First-principles data

formula  space group  functional  atomic volume [Å³/atom]
BaSnN2  No. 64  r2SCAN+rVV10  19.4